[PBE] SrAl2ZrO6 (R32, no. 155), external pressure of 3 GPa: change in cell volume = -1.694 %
[PBEsol] BaMnSb2 (I4/mmm), at 1 GPa: change in cell volume = -2.186 %
[PBE] HfWCN (R3m), at 5 GPa: change in cell volume = -1.607 %
[r2SCAN] CuIn2SnO6 (P-6m2, no. 187), external pressure of 5 GPa: change in cell volume = -2.734 %
[r2SCAN] NbZr3O8 (I4/mmm, no. 139), external pressure of 3 GPa: change in cell volume = -1.107 %
[PBE] BaSrTi2O6 (BST50) (P4/mmm, no. 123), external pressure of 6 GPa: change in cell volume = -3.286 %
[r2SCAN] Ga7Te10 (R32, no. 155), external pressure of 2 GPa: change in cell volume = -7.301 %
[PBEsol] Sr3HfTi2O9 (P4/mmm, no. 123), external pressure of 5 GPa: change in cell volume = -2.588 %